Simulation summary

## rhombohedral ordered Hg₀.₂Zn₀.₈S₀.₂Se₀.₈ (No. 160)
PET-OMat-S (machine-learned potential) results
bulk modulus K: 54 GPa